Computed values

Formula & System & Method & Remark & Result \\
\hline
Cu adatom on free-standing single-layer 1H-MoS$_{2}$ containing three empty S columns about one ring & - & HSE06+rVV10 on r²SCAN+rVV10 geometries & not checked against measurements; leaving the opening costs more & E$_{b}$ for penetration through the sheet, from the landing site 1.51 eV \\
clean (0001) surface of ruthenium & reaction Hf(NMe2)4 → Hf(NMe2)3* + NMe2* (Hf(NMe2)4 = tetrakis(dimethylamido)hafnium) at a full inhibitor layer of ethanol (bound by EtOH → C2H5O* + ½ H2; 5.7 per nm²), 1.57 nm² cell & r²SCAN+rVV10 & not checked against measurements; from a constrained structure, not a true saddle; the inhibitors move aside, over an unknown barrier & E$_{TS}$ relative to the separated reactants 1.97 eV; ΔE‡ (from the adsorbed state) 2.65 eV; ΔE$_{TS}$ = E$_{TS}$(with inhibitor) − E$_{TS}$(without inhibitor), best site on each surface 5.17 eV \\